Simulation summary

crystal & space group & method & permittivity at 633 nm (ε1) & permittivity at 633 nm (ε2) \\
\hline
Au$_3$Cu$_2$Pt & C2/m & r2SCAN & -9.9 & 15 \\